When the (112) surface of ZrMn2Fe6 (space group I41/amd) is calculated with r²SCAN, the work function is 4.08 eV. We ran r²SCAN on the (031) orthorhombic PtIn3 surface (space group Immm, No. 71) and found that its work function is 3.89 eV. When the (110) surface of Na2HgSn (space group Cmcm) is calculated with r²SCAN+rVV10, the work function is 3.16 eV. When the (010) orthorhombic Li2BaSn surface (space group Pmmn, No. 59) is calculated with r²SCAN, the work function is 2.54 eV. When the (321) surface of bcc Fe (space group Im-3m) is calculated with r²SCAN, the work function is 4.27 eV. Measurements on Fe (Im-3m) find a work function of 4.67 eV. We ran r²SCAN on the (11-2) monoclinic La2FeMoO6 surface (space group P21/c, No. 14) and found that its work function is 3.28 eV. When the (01-12) rhombohedral NiIr surface (space group R-3m, No. 166) is calculated with r²SCAN, the work function is 5.24 eV. When the (111) cubic NaBa2IrO6 surface (space group Fm-3m, No. 225) is calculated with r²SCAN, the work function is 3.33 eV. We ran r²SCAN on the (114) tetragonal Fe3Si4B surface (space group I4/mcm, No. 140) and found that its work function is 4.43 eV. When the (001) monoclinic Hf2V2C3 surface (space group C2/m, No. 12) is calculated with r²SCAN, the work function is 3.99 eV. We ran r²SCAN on the (411) tetragonal pentamolybdenum trisilicide surface and found that its work function is 4.35 eV. We ran r²SCAN on the (331) cubic Ir2FeAl surface (space group Fm-3m, No. 225) and found that its work function is 4.94 eV. We ran r²SCAN on the (310) surface of Hf8C2N3 (space group C2/m) and found that its work function is 3.50 eV. When the (110) cubic Pb3YBiSe3 surface (space group Pm-3m, No. 221) is calculated with r²SCAN+rVV10, the work function is 3.73 eV. We ran r²SCAN on the (010) surface of Ti4Cr2Ge5 (space group Ibam) and found that its work function is 4.44 eV. When the (110) tetragonal Ta2ReSi surface (space group P42/nbc, No. 133) is calculated with r²SCAN, the work function is 4.38 eV.